According to r2SCAN+rVV10, Cmcm ZrSi(111) on Fm-3m TaN(100) has a work of separation of 2.34 J/m², a minimum distance across the interface d_min of 2.24 Å and a junction contact potential of 1.15 eV. According to r2SCAN+rVV10, Fm-3m Rh(100) on C2/m CuAl(001) has a work of separation of 4.73 J/m², a minimum distance across the interface d_min of 2.34 Å and a junction contact potential of 0.698 eV.